Calculations on the gas-phase protolysis TiFI3 + HI → TiI4 + HF with r2SCAN-D4//ωB97X-D3(BJ) (remark: the same calculation in ωB97M-V missed its lab check on activation energies) yield an activation enthalpy at 298 K (from separated reactants, singlet path) of 59.9 kJ/mol.

Calculations on the gas-phase ligand exchange MoO2(acac)2 + SiH2Cl2 → MoO2(acac)Cl + SiH2ClOC(CH3)(CHC(CH3)(O)) (acac: acetylacetonate) with PW6B95-D3(BJ)//ωB97X-D3(BJ) (remark: not checked against measurements; part of the path wasn't followed, so the barrier may be higher) yield an activation enthalpy at 298 K (from separated reactants, singlet path) of 74.2 kJ/mol.

With ωB97M-V//ωB97X-D3(BJ), we obtain for the gas-phase reaction BBr₃ + HN(CH₃)₂ → BBr₂N(CH₃)₂ + HBr (remark: this method missed its lab check on activation energies) an activation enthalpy at 298 K (from separated reactants, singlet path) of -29.0 kJ/mol.

With PW6B95-D3(BJ)//ωB97X-D3(BJ), we obtain for the gas-phase protolysis SiCl2I2 + HI → SiClI3 + HCl (remark: the same calculation in ωB97M-V missed its lab check on activation energies) an activation enthalpy at 298 K (from separated reactants, singlet path) of 159.3 kJ/mol.

Calculations on the gas-phase reaction WCl5 + Si(NH2)(OSiH3)3 → W(NHSi(OSiH3)3)Cl4 + HCl (second reactant: a molecular model of an amino group on oxide; surface modeled: silicon oxynitride) with r2SCAN-D4//ωB97X-D3(BJ) (remark: not checked against measurements; strong spin-orbit coupling is left out) yield an activation enthalpy at 298 K (from separated reactants, doublet path) of -2.2 kJ/mol.

With CCSD(T)//ωB97X-D3(BJ), we obtain for the gas-phase protolysis Ti(OH)Br3 + H2O → Ti(OH)2Br2 + HBr (remark: the same calculation in ωB97M-V missed its lab check on activation energies; its basis overbinds saddles with such heavy atoms, so the barrier is probably too low) an activation enthalpy at 298 K (from separated reactants, singlet path) of 38.8 kJ/mol.

Calculations on gas-phase ligand exchange between SiHF₃ and AlH₃ to form SiH₂F₂ and AlH₂F with r2SCAN-D4//ωB97X-D3(BJ) (remark: not checked against measurements) yield an activation enthalpy at 298 K (from separated reactants, singlet path) of -11.7 kJ/mol.

With PW6B95-D3(BJ)//ωB97X-D3(BJ), we obtain for the gas-phase ligand exchange NiH(tmeda)Cl + BH3 → NiH2(tmeda) + BH2Cl (tmeda: tetramethylethylenediamine) (remark: not checked against measurements; the saddle lies below the separated products; a ground state's spin is unsure) an activation enthalpy at 298 K (from separated reactants, singlet path) of 9.4 kJ/mol.